DFT results

[HISS] CaAuAs (space group Amm2): computed band gap = 0.00 eV